Simulation summary

| Crystal | Symmetry | System | Method | Remark | Result |
|---|---|---|---|---|---|
| K2PbPuS4 | No. 10 | - | r2SCAN+rVV10 | - | calculated band gap with spin-orbit coupling 0.38 eV |
| TbBi2O4I | P4/mmm | - | HSE | 4f levels left out | calculated band gap with spin-orbit coupling 1.73 eV; calculated least direct gap with spin-orbit coupling 1.98 eV |
| Li3DyBi2S6 | No. 12 | - | HSE | 4f levels left out | calculated band gap with spin-orbit coupling 1.97 eV; calculated least direct gap with spin-orbit coupling 2.32 eV |
| K2UBr6 | No. 162 | - | r2SCAN+rVV10 | - | calculated band gap with spin-orbit coupling 0.74 eV |
| CsUNpO6 | No. 74 | - | r²SCAN | - | calculated band gap with spin-orbit coupling 0.44 eV |
| Li3Pt3O8 | No. 166 | - | r²SCAN | - | calculated band gap with spin-orbit coupling 0.06 eV |
| LiTl3Pu2S6 | C2/m | - | r2SCAN+rVV10 | - | calculated band gap with spin-orbit coupling 0.45 eV |
| ordered K0.5Li1.5PaS3 | No. 12 | - | r²SCAN | - | calculated band gap with spin-orbit coupling 0.35 eV |
| KPuGeS3 | No. 11 | - | r2SCAN+rVV10 | - | calculated band gap with spin-orbit coupling 0.40 eV |
| Rb2Pt3US6 | Fmmm | - | r²SCAN | - | calculated band gap with spin-orbit coupling 0.38 eV |
| Cs4PuCl7 | No. 12 | - | r2SCAN+rVV10 | - | calculated band gap with spin-orbit coupling 0.77 eV |
| Ba2.25Sr0.75GeO | No. 62 | random substitutional alloy | HSE | - | calculated band gap with spin-orbit coupling 0.56 eV; calculated gap bowing 0.24 eV |
| NaAgIrCl6 | No. 163 | - | r²SCAN | - | calculated band gap with spin-orbit coupling 0.23 eV |
| Ra4LaIr3O12 | No. 12 | - | r²SCAN | - | calculated band gap with spin-orbit coupling 0.21 eV |
| K4CaU3O12 | Im-3m | - | GW (G0W0@r2SCAN) | - | calculated band gap with spin-orbit coupling 3.39 eV |
| KPbDyBr6 | P-31c | - | r2SCAN+rVV10 | 4f levels left out | calculated band gap with spin-orbit coupling 3.65 eV; calculated least direct gap with spin-orbit coupling 3.68 eV |
| DyBiBr6 | C2 | - | HSE | 4f levels left out | calculated band gap with spin-orbit coupling 3.24 eV; calculated least direct gap with spin-orbit coupling 3.32 eV |